DFT results

HSE06-D3(BJ)//r2SCAN+rVV10 run on (10-10) face of AlN with one F adsorbed on each topmost Al site and one H on each topmost N site, etch step *Al + *NH2 + HCl(g) → *Al-Cl + NH3(g) (HCl turning NH2 into NH3; once the site has reacted with 1 HCl), 0.93 nm² cell (remark: not checked against measurements; a higher saddle may lie on the way; includes the relief of any strain from the step before; the saddle covers only a later part of the step; the saddle covers only part of the step) finished: reverse activation energy from an intermediate = 3.40 eV
HSE06-D3(BJ)//r2SCAN+rVV10 run on Si(100)-(2×1), with one Cl on each dimer atom, etch step (*Si)2(*SiCl)SiCl + ClF(g) → (*Si)2SiClF + *SiCl2 (ClF breaking the Si-Si dimer bond), 1.18 nm² cell (remark: r2SCAN+rVV10 missed its lab check on barriers; a lower path may exist; for an etchant aimed at that atom, though a free one may go elsewhere; the molecule's second half may instead land elsewhere or escape) finished: energy barrier for the reverse reaction = 4.07 eV